First-principles data

Compound	Symmetry	Case	Method	Mean outward shift of the defect site's first shell of neighbours [Å]	Largest shift of a host atom [Å]
Ga<sub>2</sub>AlPAs<sub>2</sub>	#119	P<sub>Ga</sub><sup>×</sup>, 30-atom cell	PBEsol	0.041	0.143
La<sub>3</sub>YO<sub>6</sub>	#156	V<sub>O</sub><sup>×</sup> (site 5 of 6), 30-atom cell	PBE	0.102	0.114